{"compound": "FrPuO4", "space_group": "P4/mmm", "method": "r²SCAN", "effective hole mass parallel to the ab plane [m_0]": 3.9, "hole effective mass along c [m_0]": 1.7}
{"compound": "Mg2PaPuO8", "space_group": "Cmmm", "method": "r²SCAN", "a-axis hole mass m_h,a [m_0]": 0.53, "hole effective mass along c [m_0]": 6.2}
{"compound": "C14H16Cl2PtS2", "space_group": "P-1", "method": "r2SCAN+rVV10", "hole effective mass at 3° from the a axis [m_0]": 21}
{"compound": "MgMnGa2O6", "space_group": "R3", "method": "r2SCAN+U", "effective hole mass parallel to the ab plane [m_0]": 8.6, "hole effective mass along c [m_0]": 7.9}
{"compound": "orthorhombic dicalcium germanide", "method": "r²SCAN", "a-axis hole mass m_h,a [m_0]": 0.19, "hole effective mass along c [m_0]": 1.9, "hole mass along the b-axis [m_0]": 2.0}
{"compound": "C8H16F4O2Te", "space_group": "P-1", "method": "r2SCAN+rVV10", "hole effective mass at 18 degrees from the direction perpendicular to the ab plane [m_0]": 2.1, "hole mass m_h at 17° off the b-axis [m_0]": 3.9, "hole effective mass at 15° from the a axis [m_0]": 11}
{"compound": "lithium iodide (LiI)", "space_group": "P63/mmc", "method": "r2SCAN+rVV10", "effective hole mass parallel to the ab plane [m_0]": 1.4, "hole effective mass along c [m_0]": 2.9}
{"compound": "Sr3FeRhO6", "space_group": "R-3c", "method": "r2SCAN+U", "effective hole mass parallel to the ab plane [m_0]": 6.7, "hole effective mass along c [m_0]": 1.1}